DFT results

1. Ti4CuC2Sb [P-6m2]: DFT-r2SCAN crystal density 5.998 g/cm^3, average nearest-neighbor distance 2.300 Å, lattice parameter a 3.128 Å, lattice parameter c 13.10 Å, average distance from the Cu site to its 12 nearest neighbors 2.916 Å
2. scandium indium yttrium nitride ScIn₂YN₄ [C2/m, monoclinic]: PBEsol on HSE06 bands + spin-orbit coupling directionally averaged electron mobility at 300 K 730.3 cm² V⁻¹ s⁻¹, p-type carrier mobility at 300 K (orientational average) 80.28 cm² V⁻¹ s⁻¹
3. calcium cobalt platinum nitride Ca₂CoPtN [P4/mmm, tetragonal]: mBEEF D(E) averaged from about 0.2 eV below to about 0.2 eV above E_F 0.396 states/eV per atom
4. HfSn2PtS8 [C2/m]: DFT-PBEsol min. optical phonon freq. at Γ (imag. as negative) -67.80 cm^-1
5. ordered Mg₀.₅Hg₀.₅Te [P3m1, trigonal], under 2 GPa: DFT-r2SCAN (remark: without LO-TO splitting) ω_max(Γ) 262 cm^-1
6. intermetallic LaAg₂Ga₂ [I4/mmm, tetragonal]: DFT-HSE06 D(E) averaged from about 0.2 eV below to about 0.2 eV above E_F 0.416 states/eV per atom
7. ordered Cd₀.₂Mg₀.₄Zn₀.₄S₀.₂Te₀.₈ [Cm, monoclinic]: DFT (LDA) (remark: doubtful: it includes the strain energy of another functional's geometry) excess enthalpy over a mechanical mixture of Imm2 CdZn₄STe₄ and Imm2 CdMg₄STe₄ 10.92 meV per atom
8. Zr₃GeO₈ [P4̄3m, cubic], same cell size and shape as Zr₃SnO₈: PBE0 computed direct band gap 6.308 eV
9. Sc3Hf2AlRh6 [Immm], -1.2% biaxial strain in the (010) plane: v2-sregTM D(E) averaged from about 0.4 eV below to about 0.4 eV above E_F 0.615 states/eV per atom
10. intermetallic TaTi₂W₃ [P4/mmm, tetragonal]: SCAN average volume per atom 15.9 Å^3/atom
11. ZrPt2S2Se4 [C2/m], on the lattice of ZrSn2S2Se4: r2SCAN+rVV10 computed direct band gap 1.124 eV
12. AgTaO3 [C2/m], -1.6% biaxial strain in the (010) plane: PET-OMAD-S (machine-learned potential) strain-induced change in total energy 4.086 meV per atom, direction-averaged in-plane stress σ_ip (positive for tension) -2.871 GPa
13. Ca3PbF8 [Pm-3m]: optPBE-vdW harmonic mean of the directional hole effective masses 2.326 m_e, G_Hill 32.77 GPa, VRH-averaged elastic modulus E 86.12 GPa, ω_max(Γ) of the simulation cell 383.4 cm^-1, excess enthalpy over a mechanical mixture of Fm3̄m CaF₂ and Fm3̄m PbF₂ 18.75 meV per atom, ν_VRH 0.314
14. GaAl₂PAs₂ [P3m1, trigonal], under 2 GPa: DFT (LDA) computed direct band gap 1.531 eV
15. sodium thorium phosphide Na₂ThP₂ [P3̄m1, trigonal], +4.5% uniaxial deformation along [0001], cell otherwise fixed: PET-OMat-S+D3(BJ) (machine-learned potential) strain-induced change in total energy 8.669 meV per atom, σ_uniaxial (tensile > 0) 2.386 GPa
16. tantalum niobium titanium silicide TaNbTiSi₆ [P2, monoclinic]: DFT-r2SCAN electron-phonon coupling parameter 0.291, mean free path of electrons at 300 K 16.94 nm